DFT results

At the r²SCAN+rVV10 on rescaled rev-vdW-DF2 geometries level, Hf substituting for one Ru atom in the outermost plane of stepped Ru(101̄5) (remark: the same calculation in rev-vdW-DF2 missed its lab check on pure metals) shows a substitution energy (Hf taken from solid Hf, Ru returned to solid Ru) of -1.93 eV and a segregation energy (from the like site 3.9 Å deep, negative if this site is favored) of -0.93 eV. At the RPBE on rescaled rev-vdW-DF2 geometries level, In in place of one W atom 4.4 Å below the W(110) surface (remark: the same calculation in rev-vdW-DF2 missed its lab check on pure metals) shows a substitution energy (In taken from gaseous InH3 minus 3/2 H2, W returned to solid W) of 0.34 eV. According to BEEF-vdW on rescaled rev-vdW-DF2 geometries, the As_Mo defect 1.1 Å beneath the Si-terminated surface of tetragonal MoSi₂(112) (As relaxes off the site) (remark: the same calculation in rev-vdW-DF2 missed its lab check on pure metals; metastable, as the impurity lies lower away from the site) has a substitution energy (As taken from gaseous AsH3 minus 3/2 H2, Mo returned to solid Mo) of 1.68 eV and a segregation energy (from the like site 5.0 Å deep, negative if this site is favored) of -2.55 eV. At the BEEF-vdW on rescaled rev-vdW-DF2 geometries level, the Si-terminated IrSi(011) slab with S substituted at one Si site 1.5 Å below the surface (axes b < a < c, S relaxes off the site) (remark: the same calculation in rev-vdW-DF2 missed its lab check on pure metals) shows a substitution energy (S taken from gaseous H2S minus H2, Si returned to solid Si) of 1.31 eV. According to rev-vdW-DF2, Ge substituting for one Rh atom at a depth of 3.7 Å in Rh(100) (remark: this method missed its lab check on pure metals) has a substitution energy (Ge taken from solid Ge, Rh returned to solid Rh) of -0.57 eV. At the BEEF-vdW on rescaled rev-vdW-DF2 geometries level, Ga substituting for one Ta atom at a depth of 3.3 Å in Si-terminated TaSi₂(101̄2) (remark: the same calculation in rev-vdW-DF2 missed its lab check on pure metals) shows a substitution energy (Ga taken from gaseous GaH3 minus 3/2 H2, Ta returned to solid Ta) of 2.18 eV and a segregation energy (from the like site 4.2 Å deep, negative if this site is favored) of -0.50 eV. According to r²SCAN+rVV10 on rescaled rev-vdW-DF2 geometries, one fluorine atom replacing aluminum in the outermost plane of the aluminum-terminated (110) face of gamma-TiAl (indices of the four-atom cell, F relaxes off the site) (remark: the same calculation in rev-vdW-DF2 missed its lab check on pure metals; the slab may have a lower magnetic state) has a substitution energy (F taken from gaseous HF minus ½ H2, Al returned to solid Al) of -0.43 eV and a segregation energy (from the like site 5.5 Å deep, negative if this site is favored) of -2.19 eV. According to BEEF-vdW on rescaled rev-vdW-DF2 geometries, Nb substituting for one Mo atom at a depth of 2.1 Å in Mo(110) (remark: the same calculation in rev-vdW-DF2 missed its lab check on pure metals) has a substitution energy (Nb taken from solid Nb, Mo returned to solid Mo) of -0.38 eV and a segregation energy (from the like site 4.4 Å deep, negative if this site is favored) of 0.02 eV. At the r²SCAN+rVV10 on rescaled rev-vdW-DF2 geometries level, Ni in place of one Mo atom 4.1 Å below the Si-terminated Mo3Si(110) surface (remark: the same calculation in rev-vdW-DF2 missed its lab check on pure metals) shows a substitution energy (Ni taken from ferromagnetic solid Ni, Mo returned to solid Mo) of 1.29 eV. At the r²SCAN+rVV10 on rescaled rev-vdW-DF2 geometries level, Ru/Si-terminated CsCl-type RuSi(110) with one Ru atom replaced by In at a depth of 4.2 Å (remark: the same calculation in rev-vdW-DF2 missed its lab check on pure metals) shows a substitution energy (In taken from gaseous InH3 minus 3/2 H2, Ru returned to solid Ru) of 2.76 eV. According to BEEF-vdW on rescaled rev-vdW-DF2 geometries, Pt in place of one Co atom in the top plane of the ferromagnetic Co(0001) surface (remark: the same calculation in rev-vdW-DF2 missed its lab check on pure metals) has a substitution energy (Pt taken from solid Pt, Co returned to ferromagnetic solid Co) of -0.66 eV and a segregation energy (from the like site 4.0 Å deep, negative if this site is favored) of -0.58 eV. According to r²SCAN+rVV10 on rescaled rev-vdW-DF2 geometries, a single Ag-for-Si substitution in the terminating Ni/Si plane of NiSi(111) (axes b < a < c) (remark: the same calculation in rev-vdW-DF2 missed its lab check on pure metals) has a substitution energy (Ag taken from solid Ag, Si returned to solid Si) of 0.84 eV and a segregation energy (from the like site 4.9 Å deep, negative if this site is favored) of -1.17 eV. According to r²SCAN+rVV10 on rescaled rev-vdW-DF2 geometries, the Si-terminated CoSi₂(111) slab with S substituted at one Si site 6.1 Å below the surface (remark: the same calculation in rev-vdW-DF2 missed its lab check on pure metals; the thin clean slab is slightly more stable with its upper planes slid) has a substitution energy (S taken from gaseous H2S minus H2, Si returned to solid Si) of 0.96 eV. At the r²SCAN+rVV10 on rescaled rev-vdW-DF2 geometries level, the Ag_Si defect 3.0 Å beneath the Co/Si-terminated (100) surface of CoSi (remark: the same calculation in rev-vdW-DF2 missed its lab check on pure metals; the slab may have a lower magnetic state; the clean slab may be magnetic) shows a substitution energy (Ag taken from solid Ag, Si returned to solid Si) of 3.39 eV. According to rev-vdW-DF2, the Hf_Ni defect 2.1 Å beneath the Al/Ni-terminated (110) surface of NiAl (remark: this method missed its lab check on pure metals) has a substitution energy (Hf taken from solid Hf, Ni returned to ferromagnetic solid Ni) of 1.90 eV and a segregation energy (from the like site 4.2 Å deep, negative if this site is favored) of -0.58 eV. At the BEEF-vdW on rescaled rev-vdW-DF2 geometries level, Al in place of one Ir atom 4.4 Å below the Al/Ir-terminated IrAl(110) surface (remark: the same calculation in rev-vdW-DF2 missed its lab check on pure metals) shows a substitution energy (Al taken from solid Al, Ir returned to solid Ir) of 1.90 eV.